Computed values

## O-vacancy defect near the interface of an amorphous Al2O3 film on amorphous InGa3Zn2O8, at a depth of 0.4 Å in amorphous Al2O3 from interface 2, with 2 Al, 1 Ga and 1 In nearest neighbors
hybrid DFT (HSE06) results
remark: one site in one model; this method missed its lab check
a_iso (27Al, atom with the most spin, q = +1): 278.1 MHz

## substitutional Al at a Si dangling-bond site back-bonded to three N atoms near the SiO2/Si3N4 interface, 2.0 Å into the a-Si3N4 from interface 1
hybrid DFT (HSE06) results
remark: one site in one model; this method missed its lab check
a_iso (27Al, atom with the most spin, q = -1): 872.1 MHz